Calculated properties

r2SCAN+rVV10 run on (0001) surface of β-Si3N4 with NH2 and NH coverages of 6.0 and 6.0 nm⁻², Zr atom (in a molecule with no bond to the surface; bonded to 3 N and 5 C) of intact adsorbed ZrCp(NMe2)3, θ = 0.67 nm⁻² finished: bond length Zr-N = 2.07 Å, shortest bond length Zr-C = 2.58 Å, longest bond length Zr-C = 2.59 Å, height above the adsorbate-free surface's top heavy atom = 3.8 Å